Simulation summary

Within r²SCAN+rVV10, Cu2HgSiTe4 in I-42m is found to have a highest principal lattice thermal conductivity (LTC) at 300 K from an r2SCAN phonon BTE calculation of 2.80 W m-1 K-1.
Nd2O3 in R-3c was studied in r2SCAN, where its highest principal lattice thermal conductivity (LTC) at 300 K from an r2SCAN phonon BTE calculation equals 9.27 W m-1 K-1.
Within r2SCAN, KTa3O8 in P21/c, no. 14 is found to have a highest principal lattice thermal conductivity (LTC) at 300 K from an r2SCAN phonon BTE calculation of 3.16 W m-1 K-1.
Within r2SCAN, Sc2SiSe in I41/amd, no. 141 (temperature: 300) (remark: without scattering by electrons; metallic, and in good metals electrons carry most of the heat; the lattice part leaves out scattering by electrons, so may be too high) is found to have a highest principal lattice thermal conductivity (LTC) at 300 K from an r2SCAN phonon BTE calculation of 23.78 W m-1 K-1, an average lattice thermal conductivity κL at 300 K without isotope scattering (Boltzmann transport equation, r2SCAN) of 22.47 W m-1 K-1, a κL along a at 300 K (BTE, r2SCAN) of 23.78 W m-1 K-1, a lattice thermal conductivity along the b axis at 300 K (BTE, r2SCAN) of 23.78 W m-1 K-1 and a κL,c(300 K) from DFT (r2SCAN) + phonon BTE of 16.22 W m-1 K-1.
Within r2SCAN, Ca2Ge3O8 in C2/m (temperature: 300) is found to have a highest principal lattice thermal conductivity (LTC) at 300 K from an r2SCAN phonon BTE calculation of 10.16 W m-1 K-1, an average lattice thermal conductivity κL at 300 K without isotope scattering (Boltzmann transport equation, r2SCAN) of 7.65 W m-1 K-1, a Γ_4ph/Γ_total of heat-carrying phonons at 300 K (r2SCAN, BTE) of 6.0 %, a r2SCAN BTE mean free path Λ50 at 50% thermal conductivity accumulation at 300 K of 41.9 nm, a κL along a at 300 K (BTE, r2SCAN) of 7.32 W m-1 K-1 and a lattice thermal conductivity along the b axis at 300 K (BTE, r2SCAN) of 5.99 W m-1 K-1.
Bi3AsTe3S3 in P1, no. 1 (temperature: 300) was studied in r²SCAN+rVV10, where its highest principal lattice thermal conductivity (LTC) at 300 K from an r2SCAN phonon BTE calculation equals 1.60 W m-1 K-1, its average lattice thermal conductivity κL at 300 K without isotope scattering (Boltzmann transport equation, r2SCAN) equals 1.18 W m-1 K-1, its Γ_4ph/Γ_total of heat-carrying phonons at 300 K (r2SCAN, BTE) equals 7.1 %, its r2SCAN BTE mean free path Λ50 at 50% thermal conductivity accumulation at 300 K equals 33.9 nm, its κL along a at 300 K (BTE, r2SCAN) equals 0.53 W m-1 K-1 and its lattice thermal conductivity along the b axis at 300 K (BTE, r2SCAN) equals 1.54 W m-1 K-1.
Within r2SCAN, Na2Zn2O3 in P21/c is found to have a highest principal lattice thermal conductivity (LTC) at 300 K from an r2SCAN phonon BTE calculation of 2.60 W m-1 K-1.
Within r²SCAN+rVV10, MgHgSn2P4 in I-4, no. 82 is found to have a highest principal lattice thermal conductivity (LTC) at 300 K from an r2SCAN phonon BTE calculation of 4.81 W m-1 K-1.
Within r2SCAN, rock-salt BaTe in Fm-3m is found to have a highest principal lattice thermal conductivity (LTC) at 300 K from an r2SCAN phonon BTE calculation of 8.30 W m-1 K-1.
Within r²SCAN+rVV10, Cu2GaAlS4 in I-4, no. 82 is found to have a highest principal lattice thermal conductivity (LTC) at 300 K from an r2SCAN phonon BTE calculation of 9.23 W m-1 K-1.
AlS in R3m was studied in r²SCAN+D4, where its highest principal lattice thermal conductivity (LTC) at 300 K from an r2SCAN phonon BTE calculation equals 61.98 W m-1 K-1.
Ag2HgSiTe4 in I-42m, no. 121 was studied in r²SCAN+rVV10, where its highest principal lattice thermal conductivity (LTC) at 300 K from an r2SCAN phonon BTE calculation equals 0.48 W m-1 K-1 and its isotope effect P = κ_pure/κ_nat − 1 on the lattice thermal conductivity at 300 K in vdW-corrected r2SCAN equals 0.6 %.
tantalum borate in I41/amd, no. 141 was studied in r2SCAN, where its highest principal lattice thermal conductivity (LTC) at 300 K from an r2SCAN phonon BTE calculation equals 51.90 W m-1 K-1.
BeCdSi2As4 in I-4, no. 82 was studied in r2SCAN, where its highest principal lattice thermal conductivity (LTC) at 300 K from an r2SCAN phonon BTE calculation equals 17.76 W m-1 K-1.
spinel tin nitride was studied in r2SCAN, where its highest principal lattice thermal conductivity (LTC) at 300 K from an r2SCAN phonon BTE calculation equals 43.28 W m-1 K-1.
Within r2SCAN, ZnAl2GeN4 in I-42m, no. 121 is found to have a highest principal lattice thermal conductivity (LTC) at 300 K from an r2SCAN phonon BTE calculation of 81.78 W m-1 K-1.
wurtzite-derived Mg2PN3 was studied in r2SCAN, where its highest principal lattice thermal conductivity (LTC) at 300 K from an r2SCAN phonon BTE calculation equals 30.62 W m-1 K-1.
Within r2SCAN, tricalcium tungstate in R-3, no. 148 is found to have a highest principal lattice thermal conductivity (LTC) at 300 K from an r2SCAN phonon BTE calculation of 6.73 W m-1 K-1.
Within r²SCAN+rVV10, CaGa2SnAs4 in I-42m is found to have a highest principal lattice thermal conductivity (LTC) at 300 K from an r2SCAN phonon BTE calculation of 2.43 W m-1 K-1.
Within r²SCAN+rVV10, sulvanite Cu3NbTe4 in P-43m, no. 215 is found to have a highest principal lattice thermal conductivity (LTC) at 300 K from an r2SCAN phonon BTE calculation of 5.68 W m-1 K-1.
Within r2SCAN, Sc2SeS2 in Immm, no. 71 is found to have a highest principal lattice thermal conductivity (LTC) at 300 K from an r2SCAN phonon BTE calculation of 12.89 W m-1 K-1 and a κL/κL,bulk for a grain size of 50 nm (r2SCAN, 300 K) of 48.7 %.
Ca4GeN4 in P21/c, no. 14 was studied in r2SCAN, where its highest principal lattice thermal conductivity (LTC) at 300 K from an r2SCAN phonon BTE calculation equals 4.38 W m-1 K-1.
double perovskite LiLa2NbO6 was studied in r2SCAN, where its highest principal lattice thermal conductivity (LTC) at 300 K from an r2SCAN phonon BTE calculation equals 2.27 W m-1 K-1.
Cd5Te4S in I-4 (temperature: 300) was studied in r²SCAN+rVV10, where its highest principal lattice thermal conductivity (LTC) at 300 K from an r2SCAN phonon BTE calculation equals 3.75 W m-1 K-1, its average lattice thermal conductivity κL at 300 K without isotope scattering (Boltzmann transport equation, r2SCAN) equals 3.57 W m-1 K-1, its Γ_4ph/Γ_total of heat-carrying phonons at 300 K (r2SCAN, BTE) equals 27.5 %, its r2SCAN BTE mean free path Λ50 at 50% thermal conductivity accumulation at 300 K equals 183.0 nm, its κL along a at 300 K (BTE, r2SCAN) equals 3.75 W m-1 K-1 and its lattice thermal conductivity along the b axis at 300 K (BTE, r2SCAN) equals 3.75 W m-1 K-1.
Zr2TiO6 in P42/mnm, no. 136 was studied in r2SCAN, where its highest principal lattice thermal conductivity (LTC) at 300 K from an r2SCAN phonon BTE calculation equals 5.13 W m-1 K-1.
Within r2SCAN, CsLaSe2 in R-3m, no. 166 is found to have a highest principal lattice thermal conductivity (LTC) at 300 K from an r2SCAN phonon BTE calculation of 2.38 W m-1 K-1.
Lu2O2(CN2) in P-3m1, no. 164 (temperature: 300) was studied in r2SCAN, where its highest principal lattice thermal conductivity (LTC) at 300 K from an r2SCAN phonon BTE calculation equals 8.06 W m-1 K-1, its average lattice thermal conductivity κL at 300 K without isotope scattering (Boltzmann transport equation, r2SCAN) equals 7.09 W m-1 K-1, its Γ_4ph/Γ_total of heat-carrying phonons at 300 K (r2SCAN, BTE) equals 13.5 %, its r2SCAN BTE mean free path Λ50 at 50% thermal conductivity accumulation at 300 K equals 22.6 nm, its κL along a at 300 K (BTE, r2SCAN) equals 8.06 W m-1 K-1 and its lattice thermal conductivity along the b axis at 300 K (BTE, r2SCAN) equals 8.06 W m-1 K-1.
Within r2SCAN, gallium arsenate in P21/c, no. 14 is found to have a highest principal lattice thermal conductivity (LTC) at 300 K from an r2SCAN phonon BTE calculation of 29.38 W m-1 K-1.
Within r2SCAN, Cu2BeGeTe4 in I-4, no. 82 is found to have a highest principal lattice thermal conductivity (LTC) at 300 K from an r2SCAN phonon BTE calculation of 11.98 W m-1 K-1.
Within r2SCAN, BaZnOTe in P3m1, no. 156 (temperature: 300) is found to have a highest principal lattice thermal conductivity (LTC) at 300 K from an r2SCAN phonon BTE calculation of 3.92 W m-1 K-1, an average lattice thermal conductivity κL at 300 K without isotope scattering (Boltzmann transport equation, r2SCAN) of 3.45 W m-1 K-1, a Γ_4ph/Γ_total of heat-carrying phonons at 300 K (r2SCAN, BTE) of 10.8 %, a r2SCAN BTE mean free path Λ50 at 50% thermal conductivity accumulation at 300 K of 21.7 nm, a κL along a at 300 K (BTE, r2SCAN) of 3.92 W m-1 K-1 and a lattice thermal conductivity along the b axis at 300 K (BTE, r2SCAN) of 3.92 W m-1 K-1.
Within r²SCAN+rVV10, BiIn2GaS6 in P21/m, no. 11 is found to have a highest principal lattice thermal conductivity (LTC) at 300 K from an r2SCAN phonon BTE calculation of 3.58 W m-1 K-1.
Within r²SCAN+rVV10, MgCdZn2Se4 in I-4, no. 82 (temperature: 300) is found to have a highest principal lattice thermal conductivity (LTC) at 300 K from an r2SCAN phonon BTE calculation of 7.24 W m-1 K-1, an average lattice thermal conductivity κL at 300 K without isotope scattering (Boltzmann transport equation, r2SCAN) of 7.21 W m-1 K-1, a Γ_4ph/Γ_total of heat-carrying phonons (r2SCAN+vdW, 300 K) of 16 %, a r2SCAN BTE mean free path Λ50 at 50% thermal conductivity accumulation at 300 K of 147.7 nm, a κL along a at 300 K (BTE, r2SCAN) of 7.24 W m-1 K-1 and a lattice thermal conductivity along the b axis at 300 K (BTE, r2SCAN) of 7.24 W m-1 K-1.